First-principles data

Q: What does optB88-vdW//rev-vdW-DF2 give for hydrogen transfer to the surface (SiH₄* → SiH₃* + H*) on Si-terminated C54-TiSi₂(111) with an initial Cl adatom density of 10.3 nm⁻² (surface cell area 1.36 nm²) (remark: the same calculation in rev-vdW-DF2 missed its lab check on clean surfaces' barriers; the layer has a lower arrangement that the search missed; the surface itself rearranges; counts from the reactant's rearranged layer; the top may be too high, as its layer is in a higher form than the reactant's; may include a further rebuilding of the surface)?
A: The transition-state energy relative to the gas-phase reactant is 0.91 eV.

Q: What does B2GP-PLYP-D3(BJ)//ωB97X-D3(BJ) give for the gas-phase ion-pair formation e⁻ + Nb(NtBu)(OH)3 → Nb(NtBu)(OH)2⁺ + OH⁻ + e⁻ (remark: not checked against measurements)?
A: The 0 K thermochemical threshold energy is 9.96 eV.

Q: What does r2SCAN-D4//ωB97X-D3(BJ) give for gaseous PH2(NHMe) (name: (methylamino)phosphine) (remark: not checked against measurements)?
A: The IP_vert is 9.10 eV and the adiabatic ionization energy (AIE) is 7.96 eV.

Q: What does PBE0-D3(BJ)/SMD//B3LYP-D4 with no outer waters give for the aqueous conversion of [Y(C6H5O7)(H2O)5] (dodecahedral, singlet, ligand bound by 1 alcohol OH and 2 carboxyl O, protonated at coordinated alcohol O) to [Y(C6H5O7)(H2O)4] (capped trigonal prismatic, singlet, ligand bound by 1 alcohol OH and 2 carboxyl O, protonated at coordinated alcohol O) (balanced by liquid water; ligand, in any protonation state: citrate) (remark: not checked against measurements)?
A: The standard free energy change ΔG° at 25 °C is 8.3 kJ/mol.

Q: What does LAK on r2SCAN geometries give for the P42/mnm phase of SnO₂ in which chlorine substitutes for 1.56% of the oxygen atoms (8.6×10²⁰ dopants per cm³) (non-SOC calculation, ordered array of charge-neutral dopants, local symmetry C2v, undoped lattice constants from r2SCAN) (remark: not checked against measurements; another form is close in energy, and other methods may prefer it)?
A: The doped-to-undoped band velocity ratio at the Fermi surface, corrected for supercell band folding is 0.99, the spectral weight of the unfolded band at the Fermi surface is 98 %, the contribution of chlorine orbitals to the band on the Fermi surface (FS) is 0.9 % and the band weight on replaced host atom (undoped, at FS) is 0.7 %.

Task: estimate the harmonic transition-state theory on optB88-vdW//rev-vdW-DF2 result for RuO(C₂H₄)F₃* dissociation into RuOF₃* and C₂H₄* on Ru(0001) (remark: the same calculation in rev-vdW-DF2 missed its lab check on barriers; only an estimate, as no saddle converged; further bonds break past the saddle).
Answer: log₁₀ of the forward rate constant kf (s⁻¹) at 200 °C 8.8, log₁₀ of the forward rate constant kf (s⁻¹) at 300 °C 9.5, log₁₀ of the forward rate constant kf (s⁻¹) at 400 °C 10.1 and log10 of the reverse rate constant in s⁻¹ at 300 °C, per site at unit coverages 5.5

Q: What does PBEsol give for a 4-atom Cu cluster on bare TiN(111), ending in Ti (lowest form found, unreacted with the surface) (remark: the same calculation in r2SCAN+rVV10 missed its lab check; the slab's magnetism may be an artefact)?
A: The energy per atom relative to the bulk metal is 0.00 eV, the cluster binding energy per atom with respect to atoms in vacuum (> 0 if bound) is 4.08 eV and the splitting energy into 2-atom + 2-atom adsorbed clusters is 0.48 eV.

Q: What does HSE06 give for CaAgBi in P6₃/mmc, No. 194 (structure optimized with r2SCAN) (remark: without dispersion, so weakly bound layers or chains may lie too far apart; its Fermi surface is small, so slight doping could change this greatly)?
A: The ballistic-limit conductance per cross-sectional area, current crossing the (0001) plane is 0.00247 ×10¹⁵ S/m², the ballistic-limit conductance per cross-sectional area, current crossing the (101̄0) plane is 0.00488 ×10¹⁵ S/m², the ballistic-limit conductance per cross-sectional area, current crossing the (112̄0) plane is 0.00496 ×10¹⁵ S/m² and the ballistic-limit conductance per cross-sectional area, current crossing the (101̄1) plane is 0.00450 ×10¹⁵ S/m².

Q: What does PBEsol give for polar orthorhombic (Pca21) HfO₂ with Y on 6.25% of the cation sites and compensating vacancies on 1.56% of the O sites (0 GPa, Hf₃₀Y₂O₆₃ quasirandom supercell, single configuration) (remark: not checked against measurements)?
A: The average high-frequency dielectric constant ε∞ is 5.06.

Q: What does r2SCAN+rVV10 give for the reaction O-H* + O-SiH2(NHtBu)* → (O)2SiH2* + tBuNH2 (later ligand exchange; following O-H* + SiH2(NHtBu)2 → O-SiH2(NHtBu)* + tBuNH2; the grafted Si is bonded to one O of the surface) on a-SiO₂ with 4.1 OH/nm² (1.45 nm² surface cell) (remark: not checked against measurements; one patch of a glass that a learned potential made)?
A: The ΔE_rxn (separated products, best site found) is 0.26 eV.

Task: estimate the r2SCAN result for a Zn atom (bonded to 4 O and 1 H; to 5 O without the defect; 1.70 Å from the defect) at interstitial H (charge -1; as H on metal; nearest metals Ga at 1.7 Å, Zn at 1.7 Å, Zn at 2.8 Å, Ga at 3.1 Å and Zn at 3.2 Å) in amorphous InGaZnO₄ (remark: such values missed their lab check; a learned potential made the glass; usually not the lowest form at this charge).
Answer: electric quadrupole interaction constant C_Q(⁶⁷Zn) -20.4 MHz and EFG asymmetry parameter η 0.36

Task: estimate the transition-state theory on HSE06-D3(BJ)//r2SCAN+rVV10 result for the reaction O-H* + GaMe3 → O-GaMe2* + CH4 (first ligand exchange) on hydroxyl-terminated β-Ga₂O₃(010), 5.8 terminal OH and 5.8 bridging OH per nm² (1.37 nm² surface cell) (remark: r2SCAN+rVV10 missed its lab check on barriers).
Answer: log10 of the reaction rate per free site in s⁻¹ from the gas at 1 Torr and 100 °C 2.9, log10 of the reaction rate per free site in s⁻¹ from the gas at 1 Torr and 200 °C 2.2, log10 of the reaction rate per free site in s⁻¹ from the gas at 1 Torr and 300 °C 1.8, log10 of the reaction rate per free site in s⁻¹ from the gas at 1 Torr and 400 °C 1.5, lg(k/s⁻¹), adsorbed state → TS, at 100 °C 3.0 and lg(k/s⁻¹), adsorbed state → TS, at 200 °C 5.2

Q: What does PBEsol on HSE06 geometries give for the Cl_C-Vac_Si associate in 4H-SiC (4H polytype, charge 0, spin 1/2, on the hexagonal site of C and the quasi-cubic site of Si, about C1 symmetry, nucleus: Si with 4 C at 1.84 to 1.90 Å, 1.84 Å from the atom with the most spin, the lower in isotropic coupling's size of 2 such)?
A: The spin density integrated over the atom's Voronoi cell is 0.015 electrons.

Q: What does harmonic transition-state theory on optB88-vdW//rev-vdW-DF2 give for the decomposition of surface-bound CH₃OH to surface-bound CH₃O and hydrogen adatom on Rh(211) (remark: the same calculation in rev-vdW-DF2 missed its lab check on barriers)?
A: The log₁₀ of the forward rate constant kf (s⁻¹) at 200 °C is 8.6, the log₁₀ of the forward rate constant kf (s⁻¹) at 300 °C is 9.3, the log₁₀ of the forward rate constant kf (s⁻¹) at 400 °C is 9.8, the log10 of the reverse rate constant in s⁻¹ at 300 °C, per site at unit coverages is 4.4 and the log₁₀ of the surface reaction probability per collision from the gas phase at 300 °C is -0.1.

Q: What does TASK on r2SCAN+rVV10 geometries give for the TiN/o-Hf₀.₅Zr₀.₅O₂/TiN stack in short circuit ((001)-oriented Pca2_1 film, Ti-terminated (111) electrodes) (8 cation planes thick, ordered alloy, at +2% biaxial strain, rock-salt TiN strained to fit the film, abrupt single-domain model, polarization counted from cubic fluorite) (remark: the same calculation in HSE06 missed its lab check; a band edge is near the Fermi level in r2SCAN+rVV10, so carriers may spill into the film)?
A: The electron barrier height for polarization directed away from the interface is 0.93 eV, the electron barrier height for polarization directed toward the interface is 0.16 eV, the hole Schottky barrier height with polarization pointing away from the interface is 4.40 eV and the hole barrier Φh at the interface with positive bound polarization charge is 5.17 eV.

Q: What does ωB97M-V/SMD//B3LYP-D4 give for SiF₃-OSi(OH)F₂ (SiO₂ cluster model) + HF + H₃O⁺ at TS1 of aqueous Si-O bond cleavage (3 further explicit waters, etchant at 1 mol/L, its parts already together, associative path; at this point: Si-F forms)?
A: The Wiberg bond index of the Si–O bond to the leaving group is 0.72, the IAO charge on the central Si atom is 2.12 e, the intrinsic atomic orbital (IAO) charge of the departing oxygen is -1.02 e and the Wiberg bond index (WBI) for the incipient Si–F bond is 0.17.

Task: estimate the ωB97M-V/C-PCM//B3LYP-D4 with no outer waters result for the solution-phase reaction HF + [WOF₅(OH)]²⁻ → H₂O + [WOF₆]²⁻ (solvent: water) (remark: not checked against measurements, and ωB97M-V/SMD's mean absolute error on binding constants is 8.1 log units).
Answer: log_10 K (25 °C) 7.9

Q: What does HSE06 ΔSCF on r2SCAN+rVV10 geometries give for a surface Si atom (bonded to 3 N, and to O of the adsorbate; 0.1 Å below the adsorbate-free surface's top heavy atom) beside reacted MeOH (split into CH3O (on Si) and H (on N)) on clean β-Si₃N₄(0001) surface (at a coverage of 0.67/nm²) (remark: its lab check passed, but had no case like this; the surface is metastable, as it has a lower form; other products may be lower)?
A: The Si 2p3/2 core-electron binding energy (CEBE) from the adsorbate-free substrate's vacuum level on a scale anchored to one measured line is 107.32 eV and the EB(Si 2p3/2) − EB(substrate Si 2p3/2) is 0.51 eV.

Task: estimate the PBE0-D3(BJ)//ωB97X-D3(BJ) result for the vapor-phase conversion of AlH(CH₃)₂ and Al(C₂H₅)₃ into Al(C₂H₅)(CH₃)₂ and AlH(C₂H₅)₂ by exchange of ligands (remark: not checked against measurements).
Answer: molar reaction enthalpy ΔrH at T = 298 K 0.1 kJ/mol

Q: What does HSE06 give for a Si dangling bond (backed by three Si, a centre of the Pb family) near the interface of Si₄O₅N₂ on (001) silicon (0.9 Å into the Si from interface 1, total charge 0, reaction: Si• + HF → Si-F + H) (remark: one path at one site in one model; a route with other bond changes is lower; the released atom ends up bonded, not free; an end point may not be fully relaxed; more than one step, with one saddle converged; not checked against measurements)?
A: The transition-state energy, ETS, with the bare neutral dangling bond and HF in the gas phase as the energy zero is 1.43 eV.

Task: estimate the RPBE//rev-vdW-DF2 result for the BH₂Cl adsorbate on Co(0001) (remark: the same calculation in rev-vdW-DF2 missed its lab check).
Answer: energy of adsorption (negative = exothermic) -1.12 eV and reaction energy to form it from the gases BH₃, HCl and H₂ -2.00 eV

Task: estimate the ωB97M-V//ωB97X-D3(BJ) result for the gas-phase dissociation Hf(MeCp)Me⁺ → Hf(MeCp) + CH3⁺ (remark: not checked against measurements).
Answer: energy change on dissociation at 0 K 6.90 eV

Task: estimate the r2SCAN+rVV10 on rescaled rev-vdW-DF2 geometries result for O substituting for one Ni atom at a depth of 1.4 Å in Al-terminated NiAl(100) (oxygen relaxes away from the ideal site) (remark: the same calculation in rev-vdW-DF2 missed its lab check on pure metals; the clean slab may be magnetic).
Answer: E_f(O_Ni) referenced to H₂O(g) − H₂(g) and to FM bulk Ni -1.18 eV

Q: What does r2SCAN+rVV10 give for one triplet O2 molecule in amorphous Si-O-C network in which 9% of the atoms are C and none are H (model stoichiometry Si₄₂C₁₀O₆₄) (bottleneck aperture in one simulation box, ringed by 7 Si and 7 O atoms, centered 2.36 Å from the closest atom of the empty glass, 2.48 Å O-to-O closest contact) (remark: not checked against measurements; the glass is a bond-switching model; the search can miss sites where the gas takes an electron or reacts)?
A: The Ea for permeation (highest transition state on the easiest route through the glass vs. the free gas) is 0.48 eV, the overall diffusion barrier along the optimal minimum-energy path (MEP) through the glass, referenced to the lowest-energy site is 0.78 eV and the zero-point energy (ZPE) correction to the energy barrier for permeation is 0.05 eV.